Simulation summary

ordered In₀.₅Al₀.₅As₀.₅Sb₀.₅ (P3m1) by PET-MAD-S 1.6 (machine-learned potential) → formation energy from the elements -0.29 eV atom⁻¹
NiSi2 (Fm-3m), at 4.5 GPa by revPBE → density of states within about 0.2 eV of the Fermi energy 0.291 states/eV per atom, mean Fermi speed 6.584 10⁵ m/s
TiNbSi₄ (Amm2), -1.5% strain applied along the [001] axis by DFT-PBEsol → first-shell Ti bond distance (max.) 2.748 angstrom, average transverse strain 0.313 %
rock salt calcium selenide by PBE0 → calculated bandgap energy 3.75 eV; vs measured: band gap 3.85 eV (NaCl structure, 2 K, indirect, X-Gamma)